SrGa2Ge2O8 [P2_1/c], Sb incorporated on the Ge sublattice (SbGe), Wyckoff position 4e at (0.44, 0.7, 0.06) by r2SCAN with HSE06 band edges -> (+/0) donor level above the valence band 3.49 eV, donor ionization energy (+/0) 1.66 eV, acceptor ionization energy (0/−) 3.89 eV, (0/−) acceptor level below the conduction band 1.26 eV
MnZr(BO3)2 [R-3], (10-14) surface, O termination above O and MnZrB2O2, from the bulk band edges by r2SCAN+U -> E_vac − E_CBM 2.89 eV
Cu2MgSiS4 [I-42m], N incorporated on the S sublattice (NS) by hybrid DFT (HSE06) (remark: further charges may be stable) -> acceptor ionization energy (0/−) 0.65 eV, (0/−) acceptor level below the conduction band 2.32 eV
rutile GeO2, complex of an O monovacancy and Ga incorporated on the Ge sublattice (VO–GaGe) by hybrid DFT (HSE06) -> binding energy ((Ga_Ge–V_O)^{+} from Ga_Ge^{-} + V_O^{2+}, > 0 is attractive) 1.08 eV, binding energy ((Ga_Ge–V_O)^{-} from Ga_Ge^{-} + V_O^{0}, > 0 is attractive) 0.35 eV
B1 BaTe, Sb incorporated on the Te sublattice (SbTe), optimal growth conditions for forming the defect by r2SCAN+rVV10 with HSE06 band edges -> formation energy with the Fermi level at midgap 0.83 eV
Dy2OS2 [Pnma], S monovacancy (VS), crystallographic site 4c, frac. coords. [0.4, 0.25, 0.01] by hybrid DFT (HSE06) (remark: further charges may be stable; 4f levels left out) -> (2+/+) double donor level above the valence band 2.06 eV, (2+/+) double donor level below the conduction band 1.07 eV, (+/0) donor level above the valence band 2.74 eV, donor ionization energy (+/0) 0.39 eV
Pt2TeS6 [P-31m] by r2SCAN+rVV10 -> formation energy per atom -0.20 eV per atom
MgZnTeSe [R3m], H interstitial (H_i) by r2SCAN+rVV10 with HSE06 band edges -> (+/−) transition level above the valence band 0.92 eV, (+/−) transition level below the conduction band 1.62 eV
BaMg2P2 [P-3m1], La on Ba's site by hybrid DFT (HSE06) -> (+/0) donor level above the valence band 1.76 eV, donor ionization energy (+/0) 0.03 eV
Mg2GeO4 (magnesium orthogermanate) [Imma], substitutional Sm impurity at the Mg site, at (0, 0.25, 0.64), Wyckoff 4e, for the growth condition that minimizes the defect's E_f by r2SCAN with HSE06 band edges -> formation energy at the VBM for charge state +1 -1.60 eV, formation energy at the VBM for charge state -1 8.18 eV
InAlP2 [P-4m2], H interstitial (H_i) by r2SCAN with HSE06 band edges -> (+/−) transition level above the valence band 1.26 eV, (+/−) transition level below the conduction band 1.01 eV
TmMoO4F [C2/m], O monovacancy (VO), Wyckoff 8j, x = 0.21, y = 0.31, z = 0.16 by r2SCAN with HSE06 band edges (remark: further charges may be stable) -> zero-phonon line for hole capture in charge state +1 3.37 eV, lattice reorganization energy λ (h⁺ capture, initial q = +1) 1.55 eV, average phonon energy for hole capture in charge state +1 65 meV, Huang–Rhys factor (lower bound) for hole capture in the +1 charge state 23.9, classical nonradiative hole-trapping barrier (defect charge +1 before capture) 0.53 eV, PL band maximum ħω_max for radiative capture of a VBM hole in charge state +1 1.82 eV
Lu4Zr3O12 [P1], Zr on the Lu site (ZrLu), site at 0.09 0.55 0.25, multiplicity 1, Wyckoff letter a by r2SCAN with HSE06 band edges (remark: further charges may be stable) -> (+/0) donor level above the valence band 5.00 eV, donor ionization energy (+/0) 0.95 eV
HfZrO4 [Pc], complex of the H interstitial and Sr incorporated on the Hf sublattice (H_i–Sr_Hf), ordered arrangement of the alloy atoms by DFT (r2SCAN) (remark: the host may rearrange around Sr_Hf–H_i(+2); the host may rearrange around Sr_Hf–H_i(+1)) -> (2+/+) double donor level above the valence band 0.02 eV
Mg3RuPd2Sn3 [P-62m], (11-21) surface, 2 Pd termination above 2 Mg by DFT (r2SCAN) -> electron work function 4.03 eV
Sr2CoTaO6 [Fm-3m], Ti incorporated on the Ta sublattice (TiTa) by r2SCAN with HSE06 band edges (remark: further charges may be stable) -> acceptor ionization energy (0/−) 0.58 eV, (0/−) acceptor level below the conduction band 3.40 eV